DFT results

* BiSb3Se4Te2 (Pm), sheet, 2 layers: r²SCAN+D3(BJ) hole effective mass (harmonic mean over directions) 0.948 mₑ
* Mg3ZnO4 (Cmmm): DFT-PBEsol (remark: doubtful) hole effective mass (harmonic mean over directions) 1.599 mₑ
* monoclinic Mo3S4Te2 (Cm): PBE+D3(BJ) hole effective mass (harmonic mean over directions) 0.906 mₑ
* Cs2Ni2PdSe4 (C2/m): DFT-PBE (remark: doubtful) hole effective mass (harmonic mean over directions) 1.757 mₑ
* Zr2TiSnN4Cl4 (Fmm2): PBE+rVV10L (remark: doubtful) hole effective mass (harmonic mean over directions) 0.602 mₑ
* monoclinic LuScTa2O8 (Cm): rSCAN hole effective mass (harmonic mean over directions) 7.787 mₑ
* YInGa2Al4O12 (R3): AM05 (remark: doubtful) hole effective mass (harmonic mean over directions) 2.551 mₑ
* rhombohedral KBiO3 (R-3): mBJ (remark: doubtful) hole effective mass (harmonic mean over directions) 6.936 mₑ